MnS2 [Pnma] | PBEsol | formation enthalpy: -0.6 eV/atom [measured: MnS2 (hauerite, Pa-3): formation enthalpy -223.8 kJ/mol (298 K)]
BaFe2ZrO6 [P4/mmm] | PBE (remark: doubtful: it includes the strain energy of another functional's geometry) | formation enthalpy: -1.9 eV/atom
GeSc2Se2Te2 [R3m] | r2SCAN (remark: doubtful: it includes the strain energy of another functional's geometry) | formation enthalpy: -1.2 eV/atom
YScIn2N4 [C2] | PET-OMat-S (machine-learned potential) | formation enthalpy: -0.8 eV/atom
Sn2STe [P4/mmm] | SCAN (remark: doubtful: it includes the strain energy of another functional's geometry) | formation enthalpy: -0.2 eV/atom
PtNiGeSi [Pmc21] | PBEsol (remark: doubtful: it includes the strain energy of another functional's geometry) | formation enthalpy: -0.5 eV/atom
InBN2 [P-6m2] | PET-OMAD-S (machine-learned potential) | formation enthalpy: 0.9 eV/atom
Tl2CsScF6 [I4/m] | r2SCAN | formation enthalpy: -3.1 eV/atom
Hg3S2Se [P-3m1] | PBEsol (remark: doubtful) | formation enthalpy: -0.1 eV/atom
SiC [P63/mmc] | r2SCAN | formation enthalpy: 0.5 eV/atom [measured: SiC (phase not stated): formation enthalpy -65.3 kJ/mol (298 K)]
LaAgLi [P-6m2] | LDA (remark: doubtful: it includes the strain energy of another functional's geometry) | formation enthalpy: -0.1 eV/atom
K2TaNbO6 [P4/mmm] | PBE (remark: doubtful: it includes the strain energy of another functional's geometry) | formation enthalpy: -2.6 eV/atom
Li2RhScO4 [P-3m1] | MACE-MPA-0 (machine-learned potential) | formation enthalpy: -2.1 eV/atom
ZrTiPd2Si4 [Pm] | SCAN (remark: doubtful: it includes the strain energy of another functional's geometry) | formation enthalpy: -0.5 eV/atom
SrMgMn2O5 [Pmmm] | PBE (remark: not the ground state; doubtful: it includes the strain energy of another functional's geometry) | formation enthalpy: -2.0 eV/atom
NiPTe3 [C2/m] | PBE+D2 (remark: doubtful: it includes the strain energy of another functional's geometry) | formation enthalpy: 0.0 eV/atom